Computed values

When V6Ga2C (P4/mmm, #123) is calculated with BEEF-vdW, the volume per atom is 13 Å³ per atom.
We ran BEEF-vdW on TaRhAuZn (I-4m2, #119) and found that its DOS near EF (about ±0.2 eV) is 1.038 states/eV per atom and its Fermi velocity averaged over the Fermi surface is 2.040 10⁵ m/s.